formula	symmetry	method	nearest neighbours (Fe–As) [Å]	nearest neighbours (Sr–As) [Å]
SrFe4As12	Im-3	DFT (r2SCAN)	2.38	3.16